Within transition-state theory on ωB97M-V//r²SCAN+rVV10 with a CCSD(T) cluster correction, the etch step (*O)3SiF + CH2F2(g) → (*O)2SiF2 + *OCH2F (CH2F2 breaking the Si-O back bond) on hydroxylated α-cristobalite SiO2(101) surface with a single-silanol density of 4.9 OH/nm² (cell area 1.63 nm²) (remark: r2SCAN+rVV10 missed its lab check on barriers) is found to have a log10 of the rate per vacant site in s⁻¹ for barrier crossing from the gas phase, 1 Torr and 25 °C of -41.5, a log10 of the rate per vacant site in s⁻¹ for barrier crossing from the gas phase, 1 Torr and 250 °C of -23.1, a log10 of the rate per vacant site in s⁻¹ for barrier crossing from the gas phase, 1 Torr and 600 °C of -13.0, a log10(k/s⁻¹) from the adsorbed state at 25 °C of -36.7, a log10(k/s⁻¹) from the adsorbed state at 250 °C of -16.0 and a log10(k/s⁻¹) from the adsorbed state at 600 °C of -4.9.

The reaction O-H* + MoO2Cl2 → O-MoO2Cl* + HCl (first ligand exchange) on Si(111), with one OH on each top Si atom (1.15 nm² cell) was studied in transition-state theory on r²SCAN+rVV10 (remark: this method missed its lab check on barriers), where its log₁₀ of the rate of crossing the barrier from the gas, per free site, in s⁻¹, at p = 1 Torr and T = 100 °C equals 2.3, its log₁₀ of the rate of crossing the barrier from the gas, per free site, in s⁻¹, at p = 1 Torr and T = 200 °C equals 1.8, its log₁₀ of the rate of crossing the barrier from the gas, per free site, in s⁻¹, at p = 1 Torr and T = 300 °C equals 1.6, its log₁₀ of the rate of crossing the barrier from the gas, per free site, in s⁻¹, at p = 1 Torr and T = 400 °C equals 1.4, its log10(k/s⁻¹) from the adsorbed state at 100 °C equals 3.2 and its log10(k/s⁻¹) from the adsorbed state at 200 °C equals 5.3.

Within transition-state theory on HSE06-D3(BJ)//r²SCAN+rVV10, the etch step (*Ge)2(*SiH)GeH + Cl2(g) → (*Ge)2GeHCl + *SiHCl (Cl2 breaking the Ge-Si dimer bond) on Si0.5Ge0.5(100)-(2×1), with one H on each dimer atom (cell area 1.22 nm²) (remark: r2SCAN+rVV10 missed its lab check on barriers; a lower path may exist; one random arrangement of the alloy) is found to have a log10 of the rate per vacant site in s⁻¹ for barrier crossing from the gas phase, 1 Torr and 25 °C of -1.8, a log10 of the rate per vacant site in s⁻¹ for barrier crossing from the gas phase, 1 Torr and 250 °C of 0.3, a log10 of the rate per vacant site in s⁻¹ for barrier crossing from the gas phase, 1 Torr and 600 °C of 1.5, a log10(k/s⁻¹) from the adsorbed state at 25 °C of 4.3, a log10(k/s⁻¹) from the adsorbed state at 250 °C of 7.8 and a log10(k/s⁻¹) from the adsorbed state at 600 °C of 9.7.